Computed values

[r²SCAN-D4//ωB97X-D3(BJ)] gas-phase dissociation MoO2(NH2)(iPr-amd) → MoO(NH2)(iPr-amd) + O, iPr-amd: N,N'-diisopropylacetamidinato (remark: not checked against measurements): BDE(0 K) = 6.19 eV
[r²SCAN+rVV10] polar orthorhombic (Pca21) ZrO2 with Al on 6.25% of the cation sites and Ta on 6.25% of the cation sites, (001) film at -2% biaxial strain, one quasi-random Zr28Al2Ta2O64 cell, uniform polarization reversal through the tetragonal structure (remark: this method missed its lab check; real films switch at far lower fields): intrinsic Ec from the steepest slope of the path (forward) = 8.8 MV/cm, Ec,int from the path's maximum slope, backward direction = 10.9 MV/cm
[optB88-vdW on rev-vdW-DF2 geometries] clean TiN(100), ordered monolayer of the sulfonic acid C8H18O3S (R-SO3H → RSO3* + ½ H2, R = octyl), 3.74 molecules/nm², 1 per cell (remark: this kind of calculation missed its lab check; such changes were mostly too negative; noisy by about 0.05 eV): work function shift ΔΦ on coating = 1.12 eV
[r²SCAN] Ga-Zn-O in the amorphous phase (Ga:Zn at. ratio 1:1), Ga atom (bonded to 5 O; 3.98 Å from the defect) at an O vacancy (charge 0; the missing O was bonded to 2 Ga and 1 Zn; nearest metals Ga at 1.2 Å, Ga at 1.6 Å, Zn at 2.1 Å, Zn at 2.8 Å and Ga at 3.2 Å) (remark: not checked against measurements; a learned potential made the glass; with the core hole its sign may differ): ΔEB(Ga 1s, initial state) with respect to the pristine-film Ga average = -0.09 eV, Ga 1s binding energy shift in the initial-state approximation, relative to the same atom without the defect = 0.00 eV
[r²SCAN+rVV10] β-Si₃N₄(0001) with 6.0 NH₂/nm² and 6.0 NH/nm², band of the antisymmetric Si-N stretch of N bonded to Hf and two Si (one mode per cell) at the reacting site before the step N-HfCl3* + N2H4 → N-HfCl2(NHNH2)* + HCl (earlier: HfCl4 binds at N-H and loses Cl as HCl), 1.5 nm² surface cell: average length of the stretching bonds = 1.704 angstrom, bond-projected interatomic force constant in Cartesian coordinates = 19.1 eV/Å², relative contribution of the named vibration to the band = 66 %
[r²SCAN ΔSCF on HSE06 geometries] a-HfO₂/a-In₃GaZn₂O₈ stack, Zn atom (bonded to 4 O at 1.91 to 2.07 Å; 2.1 Å from the defect's centre; 5.4 Å into the amorphous In3GaZn2O8 from the interface) at an O vacancy (charge 0; 4.0 Å into the amorphous In3GaZn2O8 from the interface) in a stack (remark: atoms' shifts narrowly missed their lab check; one small model of the interface; includes a wider rearrangement of the stack; atoms move off their sites; the defect has rebonded away from its first site): Zn 2p core-level shift (CLS) referenced to the same atom in the defect-free cell = 0.51 eV
[DD-RSH-CAM] zircon-type hafnium silicate, zirconium incorporated on the silicon sublattice (ZrSi) (remark: the carriers may be the host's own; a charge may not be stable): ZPL position for electron capture by a center of charge +4 = 7.15 eV, structural relaxation energy after a defect of charge +4 captures an electron = 2.00 eV, mean energy of the phonons coupled to electron capture by a center of charge +4 = 120 meV, configuration-coordinate crossing-point barrier for electron capture by the +4 charge state = 3.32 eV, emission maximum assuming radiative electron capture by a center of charge +4 = 5.15 eV, emission bandwidth at 300 K for electron capture by a center of charge +4 = 1.17 eV
[rev-vdW-DF2] uncovered (10-10) surface of hexagonal wurtzite-type ZnO, ordered monolayer of the carboxylic acid C7HF5O2 (R-COOH → RCOO* + H*, R = pentafluorophenyl, H* on a surface anion), 2.39 molecules/nm², 2 per cell (remark: this kind of calculation missed its lab check; such tilts were far too large): average angle between the molecular tails and the surface normal = 61 deg
[ωB97M-V/SMD//B3LYP-D4] HF-mediated Si–O bond cleavage of Si(OH)₃-OH in water, plus 6 explicit H2O, etchant conc. 1 M, proceeding associatively (remark: this method missed its lab check): Gibbs free energy of the reactant complex relative to the separated reactants at 25 °C = 15.3 kJ mol⁻¹, free energy of the Si–F bond-forming transition state TS1 relative to the isolated reactants at 25 °C = 57.7 kJ mol⁻¹, free energy of intermediate 1 (adduct) at 25 °C with respect to the separated reactants = 37.9 kJ mol⁻¹, Gibbs energy ΔG of the 2nd intermediate (addition complex) relative to the infinitely separated reactants at 25 °C = 19.5 kJ mol⁻¹, ΔG‡ for Si-O bond cleavage via TS3 measured from the separated reactants at 25 °C = 22.7 kJ mol⁻¹, free energy of the product complex with respect to the isolated reactants at 25 °C = -3.4 kJ mol⁻¹
[a mean-field microkinetic model on optB88-vdW//rev-vdW-DF2 (worse than guessing on published processes)] AB-type thermal ALD of Mo on the Mo(321) surface (A = MoO₂(acac)2, B = SiH₄), doses: 10 Pa for 2 s then 100 Pa for 10 s, with 5 s purges, acac: acetylacetonate (remark: this model missed its lab check; every site acts as a step edge in the model; the precursor already loosens a ligand as it lands; the model has no sink for the precursor's carbon, so any that stays limits growth; saturation is unsure, as dense layers rebuild the surface; no growth of Mo, with solid SiC favoured; that may be false, as this functional puts deposition too far uphill): net number of Mo atoms deposited per unit area per cycle at 200 °C = 0.00 atoms/nm²
[r²SCAN+rVV10] single Si atom on free-standing nanoporous graphene (one hexagon of six C atoms removed, 6 pore-edge atoms substituted by O) (remark: bonds of the sheet break open; assumes that the spin changes freely): zero-point energy correction to the permeation barrier from the adsorption site = -0.03 eV
[r²SCAN] N vacancy near the interface of SiO₂ on polar Al₀.₂₅Ga₀.₇₅N surfaces, 5.9 Å into the Al0.25Ga0.75N from interface 2, the N face, (000-1), of Al0.25Ga0.75N against SiO2, total charge +2, reaction: H in the N vacancy → the vacancy + H on a nearby anion (remark: one path at one site in one model; not checked against measurements): ETS − EIS = 2.36 eV
[a mean-field microkinetic model on RPBE//rev-vdW-DF2 (worse than guessing on published processes)] thermal ALD process for Ti₅Si₃ with TiF₄ as the first precursor and Si₃H₈ as the second reactant on Si- and Ti-co-terminated Ti₅Si₃(0001), doses: 10 Pa for 2 s then 100 Pa for 10 s, with 5 s purges (remark: this model missed its lab check; some by-products' volatility is assumed; self-limited growth, off the film's composition; the amount may depend on the film's assumed reach): net number of Si atoms deposited per unit area per cycle at 400 °C = 12 atoms/nm², net number of Ti atoms deposited per unit area per cycle at 400 °C = 6.2 atoms/nm²
[PBEsol ΔSCF on HSE06 geometries] Al₂O₃-covered, arsenic-terminated In₀.₅Ga₀.₅As(001), As atom (bonded to 1 As at 2.47 Å, 1 Ga at 2.51 Å and 2 In at 2.65 to 2.68 Å; bonded to the added As; 6.8 Å into the In0.5Ga0.5As from the interface) at As on Ga's site with added H (charge +1; 8.8 Å into the In0.5Ga0.5As from the interface) in a stack (remark: atoms' shifts narrowly missed their lab check; one small model of the interface; the alloy is an ordered stand-in): As 3d core-level shift relative to the mean binding energy inside defect-free In₀.₅Ga₀.₅As = 0.53 eV, As 3d binding energy shift due to initial-state effects, relative to the line averaged over the In₀.₅Ga₀.₅As interior before the defect is introduced = 0.59 eV, screening part of ΔBE(As 3d) vs. avg. BE inside defect-free In₀.₅Ga₀.₅As = -0.06 eV
[r²SCAN] CNTi₂ [I4₁/amd, no. 141], oxygen hopping between interstitial positions, O replacing N by kick-out at equilibrium, rate-limiting saddle for three-dimensional diffusion, O first shell 2 C + 4 Ti + 1 N: energy ħω of the lower of the two O modes transverse to the diffusion path (frozen lattice) = 82 meV, vibrational quantum of O for the higher of two modes orthogonal to the reaction coordinate (rigid host) = 83 meV
[HSE06 ΔSCF on r²SCAN+rVV10 geometries] fluorinated monoclinic HfO2(-111), with 18.3 F per nm², Xe atom (bonded to 2 F) of intact adsorbed XeF2, coverage 0.76 per nm² (remark: its lab check passed, but had no case like this; the surface is metastable, as it has a lower form; a bond of the surface opens; less sure, as electrons probably drifted into a level that the hole pulls down): EB(Xe 3d5/2) (adsorbate-free surface E_vac = 0, calibrated to one experimental line) = 680.10 eV